CaMoN3 (C2/m, monoclinic), at T = 600 K
functional: r2SCAN
force from third-order IFCs as % of that from second-order IFCs at classical thermal displacements: 21
four-phonon scattering as a percentage of all scattering of heat-carrying phonons: 16
percentage contribution of tunneling to thermal conductivity: 14